Calculated properties

With r2SCAN-L, we obtain for tetragonal Y2Li2In in P4/mbm, no. 127 (remark: doubtful: it includes the strain energy of another functional's geometry) a ΔHf of -0.15 eV per atom.